DFT results

C2H6BaN4O5 (space group P21/c, monoclinic); r²SCAN+rVV10; valence-band hole effective mass at an angle of 4° to the reciprocal axis c*: 14 m_0; hole effective mass along b: 42 m_0
intermetallic IrGa3 (space group P42/mnm, tetragonal); DFT (r2SCAN); basal-plane hole effective mass: 2.3 m_0; effective mass of holes in the c direction: 0.34 m_0
CaZrO3 (space group R-3c); DFT (r2SCAN); basal-plane hole effective mass: 2.4 m_0; effective mass of holes in the c direction: 1.5 m_0
Li3IBr2 (space group Imm2, orthorhombic); r²SCAN+rVV10; effective hole mass parallel to a: 0.44 m_0; effective mass of holes in the c direction: 6.7 m_0; hole effective mass along b: 23 m_0
BaYAgTe2Se (space group Cmcm, orthorhombic); r²SCAN+rVV10; effective hole mass parallel to a: 0.29 m_0; hole effective mass along b: 0.61 m_0; effective mass of holes in the c direction: 1.2 m_0
AgTaO2F2 (space group P21/m); DFT (r2SCAN); hole mass m_h at 17 degrees from [101]: 3.6 m_0; hole mass 21° off the bc-plane normal: 5.1 m_0; hole effective mass along b: 18 m_0
K4SrSi3O9 (space group Ama2); DFT (r2SCAN); effective hole mass parallel to a: 20 m_0
Ca2La4Ti5O18 (space group R-3m); DFT (r2SCAN); basal-plane hole effective mass: 2.5 m_0; effective mass of holes in the c direction: 3.6 m_0
AcSF (space group P4/nmm); DFT (r2SCAN); basal-plane hole effective mass: 1.7 m_0; effective mass of holes in the c direction: 1.0 m_0
Y6MnGe2S14 (space group P3); DFT (r2SCAN); basal-plane hole effective mass: 16 m_0
CuNi(SO4)2 (space group P21/c, monoclinic); r²SCAN+U; hole effective mass at 5° from the a axis: 1.7 m_0; valence-band hole effective mass at an angle of 5° to the reciprocal axis c*: 7.4 m_0; hole effective mass along b: 23 m_0
rubidium barium rhenium oxide (RbBa2ReO6) (space group P21/c, monoclinic); DFT (r2SCAN); hole effective mass along b: 3.4 m_0; valence-band hole effective mass at an angle of 13° to the reciprocal axis c*: 5.8 m_0; hole effective mass at 13° from the a axis: 10 m_0
CsTlSiS3 (space group P-1); r²SCAN+rVV10; hole effective mass at 9° from the a axis: 0.81 m_0; valence-band hole effective mass at an angle of 11° to the reciprocal axis c*: 1.8 m_0; hole mass m_h along the reciprocal axis b*: 2.4 m_0
Na5Sm4Si4O16F (space group I-4); DFT (r2SCAN); basal-plane hole effective mass: 20 m_0; effective mass of holes in the c direction: 5.4 m_0
strontium chromium niobium oxide (Sr3Cr2NbO9) (space group P-3m1, trigonal); r²SCAN+U; basal-plane hole effective mass: 7.0 m_0; effective mass of holes in the c direction: 4.4 m_0
cesium strontium chromium oxide (CsSrCrO4) (space group P21/m, monoclinic); r²SCAN+U; hole effective mass along b: 3.8 m_0; m_h* (8° from c): 13 m_0
sodium zinc platinum oxide (Na2ZnPt2O6) (space group C2/m, monoclinic); DFT (r2SCAN); hole effective mass along b: 2.7 m_0; m_h* normal to the bc plane: 5.1 m_0; effective mass of holes in the c direction: 14 m_0
C9H15N9OZn (space group Cc, monoclinic); r²SCAN+rVV10; hole mass m_h at 16 degrees from [101]: 22 m_0; hole mass m_h at 8 degrees from [10−1]: 36 m_0
C14H16N2S4 (space group C2/c); r²SCAN+rVV10; hole effective mass along b: 2.9 m_0; effective mass of holes in the c direction: 5.3 m_0
BaVO3 (space group C2221); r²SCAN+U; hole effective mass along b: 2.3 m_0; effective mass of holes in the c direction: 3.5 m_0; effective hole mass parallel to a: 4.6 m_0
ordered Mg0.75Cd0.25O (space group Pmn21, orthorhombic); DFT (r2SCAN); effective mass of holes in the c direction: 1.1 m_0; effective hole mass parallel to a: 7.7 m_0; hole effective mass along b: 11 m_0
KCoHfSe3 (space group P21/m); DFT (r2SCAN); hole effective mass along b: 1.6 m_0; hole effective mass along [101]: 2.8 m_0
rubidium thallium molybdenum chloride (RbTl2MoCl8) (space group P2/m, monoclinic); r²SCAN+U+rVV10; effective mass of holes in the c direction: 0.79 m_0; hole effective mass along b: 2.6 m_0
Rb2B4O7 (space group P-1, triclinic); DFT (r2SCAN); hole mass m_h at 17 degrees from [1−10]: 6.9 m_0; hole mass m_h at 6 degrees from [110]: 19 m_0
Sb2TeI (space group R-3m); r²SCAN+rVV10; basal-plane hole effective mass: 0.55 m_0; effective mass of holes in the c direction: 0.58 m_0
CsSnBrF2 (space group Cm, monoclinic); r²SCAN+rVV10; hole effective mass along b: 3.0 m_0; effective hole mass parallel to a: 3.8 m_0; hole effective mass perpendicular to the ab plane: 29 m_0
lead ytterbium fluoride (PbYbF6) (space group C2/m, monoclinic); DFT (r2SCAN); hole effective mass along b: 3.7 m_0; valence-band hole effective mass at an angle of 13° to the reciprocal axis c*: 13 m_0; hole effective mass at 13° from the a axis: 16 m_0
Ga2TeSe4 (space group I4/m, tetragonal); r²SCAN+rVV10; basal-plane hole effective mass: 1.3 m_0; effective mass of holes in the c direction: 0.69 m_0
Si (space group P21/m, monoclinic); DFT (r2SCAN); hole effective mass along b: 0.34 m_0; effective hole mass parallel to a: 0.55 m_0; hole effective mass perpendicular to the ab plane: 3.2 m_0 [experimental value: Si (diamond, Fd-3m): hole mass = 0.52 m_e (300 K)]
AgCd2IO6 (space group R3, rhombohedral); DFT (r2SCAN); basal-plane hole effective mass: 4.7 m_0; effective mass of holes in the c direction: 3.6 m_0
lead manganese bromide (PbMn5Br12) (space group C2/m, monoclinic); r²SCAN+U+rVV10; hole effective mass at 2° from the a axis: 2.3 m_0; hole effective mass along b: 2.3 m_0; valence-band hole effective mass at an angle of 2° to the reciprocal axis c*: 16 m_0
Ba2Mn2TiSi2O9(PO4) (space group P-1); r²SCAN+U; hole effective mass at 2° from the a axis: 5.2 m_0; hole mass m_h at 2° off the b-axis: 6.8 m_0